RbCo2Se2 [I4/mmm], (101) surface, 11.0 Å film by DFT-PBEsol => WF 3.7 eV
Co3 Ti4 W1 [#123], (110) surface plane, thickness t = 8.5 Å by DFT-PBEsol => WF 4.4 eV